Simulation summary

formula; system; functional; remark; result
the reaction Mo(N(CH3)2)* + H* → Mo* + HN(CH3)2* on Si-terminated tetragonal MoSi2(112); -; harmonic transition-state theory on RPBE//rev-vdW-DF2; "the saddle is only one stage's, and another may be higher; DFT didn't follow the whole path"; "200 °C forward rate constant per site at unit coverages, log10(k/s⁻¹) -0.6; 300 °C forward rate constant per site at unit coverages, log10(k/s⁻¹) 2.0; 400 °C forward rate constant per site at unit coverages, log10(k/s⁻¹) 3.7; log10 kb (s⁻¹ per site, unit coverages) at 300 °C 7.9"
dissociation of adsorbed Al(CH₃)F₂ into Al(CH₃)F* and F* on Al-terminated Al₃Ti(110); -; harmonic transition-state theory on optB88-vdW//rev-vdW-DF2; the same calculation in rev-vdW-DF2 missed its lab check on barriers; "decadic logarithm of the forward rate coefficient in s⁻¹ at 200 °C 6.7; decadic logarithm of the forward rate coefficient in s⁻¹ at 300 °C 7.8; decadic logarithm of the forward rate coefficient in s⁻¹ at 400 °C 8.6; log10 kb (s⁻¹ per site, unit coverages) at 300 °C 11.7; reactive sticking coefficient at 300 °C (log10) 0.0"
surface reaction CHCHCHCHC* + O* ⟶ CCHCHCHC* + OH* on the Rh(111) slab; -; harmonic transition-state theory on optB88-vdW//rev-vdW-DF2; the same calculation in rev-vdW-DF2 missed its lab check on barriers; "200 °C forward rate constant per site at unit coverages, log10(k/s⁻¹) 0.0; 300 °C forward rate constant per site at unit coverages, log10(k/s⁻¹) 2.4; 400 °C forward rate constant per site at unit coverages, log10(k/s⁻¹) 4.2; log10 kb (s⁻¹ per site, unit coverages) at 300 °C 1.8"
the reaction CF3C(O)2CHC(CF3)O* → CF2C(O)CHC(CF3)(O)O* + F* on Cu(111); -; harmonic transition-state theory on r2SCAN+rVV10//rev-vdW-DF2; the same calculation in rev-vdW-DF2 missed its lab check on barriers; "decadic logarithm of the forward rate coefficient in s⁻¹ at 200 °C 2.1; decadic logarithm of the forward rate coefficient in s⁻¹ at 300 °C 4.0; decadic logarithm of the forward rate coefficient in s⁻¹ at 400 °C 5.4; log10 kb (s⁻¹ per site, unit coverages) at 300 °C 6.9"
surface dissociation step AlCl₄* + * → AlCl₃* + Cl* on Al/Ni-terminated NiAl(110); -; harmonic transition-state theory on rev-vdW-DF2; this method missed its lab check on barriers; "decadic logarithm of the forward rate coefficient in s⁻¹ at 200 °C 4.7; decadic logarithm of the forward rate coefficient in s⁻¹ at 300 °C 6.1; decadic logarithm of the forward rate coefficient in s⁻¹ at 400 °C 7.0; log10 kb (s⁻¹ per site, unit coverages) at 300 °C 2.4"
decomposition of surface-bound C₂H₄ to 2 surface-bound CH₂ fragments on the Ru(10-15) facet; -; harmonic transition-state theory on r2SCAN+rVV10//rev-vdW-DF2; the same calculation in rev-vdW-DF2 missed its lab check on barriers; "decadic logarithm of the forward rate coefficient in s⁻¹ at 200 °C 1.7; decadic logarithm of the forward rate coefficient in s⁻¹ at 300 °C 3.8; decadic logarithm of the forward rate coefficient in s⁻¹ at 400 °C 5.3; log10 kb (s⁻¹ per site, unit coverages) at 300 °C 2.7; reactive sticking coefficient at 300 °C (log10) 0.0"
C–H bond cleavage in adsorbed 1,3-cyclohexadiene to give cyclo[CH₂CHCHCHCHCH]* and H* on Mo(321); chd: 1,3-cyclohexadiene; harmonic transition-state theory on r2SCAN+rVV10//rev-vdW-DF2; the same calculation in rev-vdW-DF2 missed its lab check on barriers; "decadic logarithm of the forward rate coefficient in s⁻¹ at 200 °C 8.7; decadic logarithm of the forward rate coefficient in s⁻¹ at 300 °C 9.3; decadic logarithm of the forward rate coefficient in s⁻¹ at 400 °C 9.8; log10 kb (s⁻¹ per site, unit coverages) at 300 °C 3.3; reactive sticking coefficient at 300 °C (log10) 0.0"
the reaction CHCHC* → CHCC* + H* on Al-terminated Al3Ta(110); -; harmonic transition-state theory on rev-vdW-DF2; this method missed its lab check on barriers; "decadic logarithm of the forward rate coefficient in s⁻¹ at 200 °C -3.2; decadic logarithm of the forward rate coefficient in s⁻¹ at 300 °C -0.3; decadic logarithm of the forward rate coefficient in s⁻¹ at 400 °C 1.7; log10 kb (s⁻¹ per site, unit coverages) at 300 °C 1.4"
decomposition of adsorbed SiI₃OC(CH₃)(CHC(CH₃)(O)) to adsorbed acetylacetonate and adsorbed SiI₃ on the silicon-terminated (111) surface of NiSi₂; acac: acetylacetonate; harmonic transition-state theory on RPBE//rev-vdW-DF2; "a lower, chelated state may have been missed; only an estimate, as no saddle converged"; "decadic logarithm of the forward rate coefficient in s⁻¹ at 200 °C 3.6; decadic logarithm of the forward rate coefficient in s⁻¹ at 300 °C 5.4; decadic logarithm of the forward rate coefficient in s⁻¹ at 400 °C 6.7"
cyclo[CH(SiI)CHCHCHCH](a) → Cp(a) + SiI(a) step on a TaSi₂(10-12) slab with Si termination; -; harmonic transition-state theory on r2SCAN+rVV10//rev-vdW-DF2; "the same calculation in rev-vdW-DF2 missed its lab check on barriers; only an estimate, as no saddle converged"; "decadic logarithm of the forward rate coefficient in s⁻¹ at 200 °C 6.1; decadic logarithm of the forward rate coefficient in s⁻¹ at 300 °C 7.5; decadic logarithm of the forward rate coefficient in s⁻¹ at 400 °C 8.5; log10 kb (s⁻¹ per site, unit coverages) at 300 °C 5.3"
the reaction CH3CH* → CH2CH* + H* on Sc/Si-terminated ScSi(010) (axes c < a < b); -; harmonic transition-state theory on rev-vdW-DF2; this method missed its lab check on barriers; "decadic logarithm of the forward rate coefficient in s⁻¹ at 200 °C 8.4; decadic logarithm of the forward rate coefficient in s⁻¹ at 300 °C 9.1; decadic logarithm of the forward rate coefficient in s⁻¹ at 400 °C 9.6; log10 kb (s⁻¹ per site, unit coverages) at 300 °C 5.3"
Al–Br bond cleavage in adsorbed Al(CH₃CH(CH₂)CH₃)Br to give adsorbed Al(CH₃CH(CH₂)CH₃) and Br on Al/Sc-terminated Al₃Sc(111); -; harmonic transition-state theory on r2SCAN+rVV10//rev-vdW-DF2; the same calculation in rev-vdW-DF2 missed its lab check on barriers; "decadic logarithm of the forward rate coefficient in s⁻¹ at 200 °C 11.5; decadic logarithm of the forward rate coefficient in s⁻¹ at 300 °C 11.7; decadic logarithm of the forward rate coefficient in s⁻¹ at 400 °C 11.8; log10 kb (s⁻¹ per site, unit coverages) at 300 °C 10.9"
the reaction cyclo[CH(SiH3)CHCHCHCH]* → cyclo[CH(SiH2)CHCHCHCH]* + H* on Si-terminated C54-TiSi2(111); -; harmonic transition-state theory on RPBE//rev-vdW-DF2; the reactant is unbound in this method, so this means little; "decadic logarithm of the forward rate coefficient in s⁻¹ at 200 °C 10.7; decadic logarithm of the forward rate coefficient in s⁻¹ at 300 °C 11.0; decadic logarithm of the forward rate coefficient in s⁻¹ at 400 °C 11.2"
the reaction SiHCl3* → SiCl3* + H* on Si-terminated CoSi2(111); -; harmonic transition-state theory on rev-vdW-DF2; this method missed its lab check on barriers; "decadic logarithm of the forward rate coefficient in s⁻¹ at 200 °C 6.7; decadic logarithm of the forward rate coefficient in s⁻¹ at 300 °C 7.7; decadic logarithm of the forward rate coefficient in s⁻¹ at 400 °C 8.4; log10 kb (s⁻¹ per site, unit coverages) at 300 °C -0.9; reactive sticking coefficient at 300 °C (log10) -5.2"
the reaction Hf(N(CH3)2)2(NH)* → Hf(N(CH3)2)2* + NH* on Hf/N-terminated HfN(100); -; harmonic transition-state theory on RPBE//rev-vdW-DF2; the program warned about an electronic state; "decadic logarithm of the forward rate coefficient in s⁻¹ at 200 °C -8.0; decadic logarithm of the forward rate coefficient in s⁻¹ at 300 °C -4.3; decadic logarithm of the forward rate coefficient in s⁻¹ at 400 °C -1.7; log10 kb (s⁻¹ per site, unit coverages) at 300 °C 5.9"
bond scission in CH₂CHCHC* yielding CHCHCHC* + H* on Si-terminated TiSi(210) (axes chosen so that b < c < a); -; harmonic transition-state theory on RPBE//rev-vdW-DF2; -; "decadic logarithm of the forward rate coefficient in s⁻¹ at 200 °C 4.1; decadic logarithm of the forward rate coefficient in s⁻¹ at 300 °C 5.6; decadic logarithm of the forward rate coefficient in s⁻¹ at 400 °C 6.7; log10 kb (s⁻¹ per site, unit coverages) at 300 °C 4.0"
surface dissociation step CH₃I* + * → CH₃* + I* on Al/Rh-terminated RhAl(110); -; harmonic transition-state theory on rev-vdW-DF2; this method missed its lab check on barriers; "decadic logarithm of the forward rate coefficient in s⁻¹ at 200 °C 6.2; decadic logarithm of the forward rate coefficient in s⁻¹ at 300 °C 7.4; decadic logarithm of the forward rate coefficient in s⁻¹ at 400 °C 8.2; log10 kb (s⁻¹ per site, unit coverages) at 300 °C -3.0; reactive sticking coefficient at 300 °C (log10) -0.4"
*Al(CH₃) → *Al + *CH₃ on CoAl(110), Al/Co-terminated; -; harmonic transition-state theory on rev-vdW-DF2; this method missed its lab check on barriers; "decadic logarithm of the forward rate coefficient in s⁻¹ at 200 °C -1.5; decadic logarithm of the forward rate coefficient in s⁻¹ at 300 °C 0.8; decadic logarithm of the forward rate coefficient in s⁻¹ at 400 °C 2.4; log10 kb (s⁻¹ per site, unit coverages) at 300 °C 6.6"
dissociation of Ta(CH₃O)₂(NH)* into Ta(CH₃O)₂N* and H* on N-terminated ε-TaN(10-11); -; harmonic transition-state theory on r2SCAN+rVV10//rev-vdW-DF2; the same calculation in rev-vdW-DF2 missed its lab check on barriers; "decadic logarithm of the forward rate coefficient in s⁻¹ at 200 °C 3.4; decadic logarithm of the forward rate coefficient in s⁻¹ at 300 °C 5.1; decadic logarithm of the forward rate coefficient in s⁻¹ at 400 °C 6.3; log10 kb (s⁻¹ per site, unit coverages) at 300 °C -2.1"
reaction SiClI* → SiCl* + I* on Si-terminated ZrSi2(021) (axes c < a < b); -; harmonic transition-state theory on rev-vdW-DF2; this method missed its lab check on barriers; "decadic logarithm of the forward rate coefficient in s⁻¹ at 200 °C 11.2; decadic logarithm of the forward rate coefficient in s⁻¹ at 300 °C 11.4; decadic logarithm of the forward rate coefficient in s⁻¹ at 400 °C 11.6; log10 kb (s⁻¹ per site, unit coverages) at 300 °C 2.3"
reaction of adsorbed Al(C₂H₅)₃F with adsorbed TiF₃ to give adsorbed Al(C₂H₅)₂F and adsorbed Ti(C₂H₅)F₃ on Al-terminated γ-TiAl(110); -; harmonic transition-state theory on RPBE//rev-vdW-DF2; "may include the slab's own magnetism; a lower minimum lies just before the saddle"; "200 °C forward rate constant per site at unit coverages, log10(k/s⁻¹) 3.6; 300 °C forward rate constant per site at unit coverages, log10(k/s⁻¹) 5.2; 400 °C forward rate constant per site at unit coverages, log10(k/s⁻¹) 6.3"
CCCC(ads) → CCC(ads) + C(ads) on mixed-terminated (Ni/Si) NiSi(111); -; harmonic transition-state theory on optB88-vdW//rev-vdW-DF2; "the same calculation in rev-vdW-DF2 missed its lab check on barriers; the saddle has no imaginary mode on a rigid slab; the surface itself rearranges; the barrier may be too low, as DFT didn't follow the whole path; the barrier may be far too high, as the path may not begin at the reactant's lowest pose"; "decadic logarithm of the forward rate coefficient in s⁻¹ at 200 °C -4.1; decadic logarithm of the forward rate coefficient in s⁻¹ at 300 °C -1.1; decadic logarithm of the forward rate coefficient in s⁻¹ at 400 °C 1.0"
ligand-dissociation step Ir(cyclo[C(CHCH₃)CHCHCHCH])* ⟶ Ir* + cyclo[C(CHCH₃)CHCHCHCH]* at the Ir(211) surface; -; harmonic transition-state theory on rev-vdW-DF2; "this method missed its lab check on barriers; the saddle has no imaginary mode on a rigid slab"; "decadic logarithm of the forward rate coefficient in s⁻¹ at 200 °C 2.6; decadic logarithm of the forward rate coefficient in s⁻¹ at 300 °C 4.4; decadic logarithm of the forward rate coefficient in s⁻¹ at 400 °C 5.7; log10 kb (s⁻¹ per site, unit coverages) at 300 °C 7.6"
W(CH₃)₃(CH)(a) → W(CH₃)₃(a) + CH(a) on the tungsten (110) surface; -; harmonic transition-state theory on RPBE//rev-vdW-DF2; -; "decadic logarithm of the forward rate coefficient in s⁻¹ at 200 °C 4.6; decadic logarithm of the forward rate coefficient in s⁻¹ at 300 °C 6.0; decadic logarithm of the forward rate coefficient in s⁻¹ at 400 °C 6.9; log10 kb (s⁻¹ per site, unit coverages) at 300 °C 2.8"
surface reaction MoO(NH)Cl₃(ads) → MoO(HCl)NCl₂(ads) on Mo/N-terminated β-Mo₂N(001); -; harmonic transition-state theory on optB88-vdW//rev-vdW-DF2; "the same calculation in rev-vdW-DF2 missed its lab check on barriers; no saddle was found on the path"; "decadic logarithm of the forward rate coefficient in s⁻¹ at 200 °C -0.1; decadic logarithm of the forward rate coefficient in s⁻¹ at 300 °C 2.5; decadic logarithm of the forward rate coefficient in s⁻¹ at 400 °C 4.4"
splitting of cyclo[C(CH₃)(SiH₃)CHCHCHCH] into cyclo[C(CH₃)(SiH₂)CHCHCHCH] and atomic hydrogen on silicon-terminated PtSi(011) (all species adsorbed, axes b < a < c); -; harmonic transition-state theory on r2SCAN+rVV10//rev-vdW-DF2; "the same calculation in rev-vdW-DF2 missed its lab check on barriers; the barrier may be too low, as DFT didn't follow the whole path"; "decadic logarithm of the forward rate coefficient in s⁻¹ at 200 °C 8.7; decadic logarithm of the forward rate coefficient in s⁻¹ at 300 °C 9.2; decadic logarithm of the forward rate coefficient in s⁻¹ at 400 °C 9.6; log10 kb (s⁻¹ per site, unit coverages) at 300 °C -1.8; reactive sticking coefficient at 300 °C (log10) 0.0"
Ni(111): H₂* → 2 H*; -; harmonic transition-state theory on RPBE//rev-vdW-DF2; it probably has a faster way to split; "decadic logarithm of the forward rate coefficient in s⁻¹ at 200 °C 12.9; decadic logarithm of the forward rate coefficient in s⁻¹ at 300 °C 13.0; decadic logarithm of the forward rate coefficient in s⁻¹ at 400 °C 13.0; log10 kb (s⁻¹ per site, unit coverages) at 300 °C 7.3; reactive sticking coefficient at 300 °C (log10) -1.4"
reaction AlCpCl* → AlCl* + (Cp)* on Al-terminated RuAl(100); -; harmonic transition-state theory on rev-vdW-DF2; "this method missed its lab check on barriers; no saddle, and the path may rise further"; "decadic logarithm of the forward rate coefficient in s⁻¹ at 200 °C 9.5; decadic logarithm of the forward rate coefficient in s⁻¹ at 300 °C 9.9; decadic logarithm of the forward rate coefficient in s⁻¹ at 400 °C 10.2; log10 kb (s⁻¹ per site, unit coverages) at 300 °C 9.4"
the reaction CO2* → CO* + O* on Si-terminated Mo5Si3(110); -; harmonic transition-state theory on optB88-vdW//rev-vdW-DF2; the same calculation in rev-vdW-DF2 missed its lab check on barriers; "decadic logarithm of the forward rate coefficient in s⁻¹ at 200 °C 8.7; decadic logarithm of the forward rate coefficient in s⁻¹ at 300 °C 9.6; decadic logarithm of the forward rate coefficient in s⁻¹ at 400 °C 10.2; log10 kb (s⁻¹ per site, unit coverages) at 300 °C -4.0; reactive sticking coefficient at 300 °C (log10) -1.0"
SiCl₃CH₃(ads) → SiCl₂CH₃(ads) + Cl(ads) on Si-terminated IrSi(011) (axes b < a < c); -; harmonic transition-state theory on RPBE//rev-vdW-DF2; "further bonds break past the saddle; the reactant is unbound in this method, so this means little"; "decadic logarithm of the forward rate coefficient in s⁻¹ at 200 °C -0.4; decadic logarithm of the forward rate coefficient in s⁻¹ at 300 °C 1.7; decadic logarithm of the forward rate coefficient in s⁻¹ at 400 °C 3.2"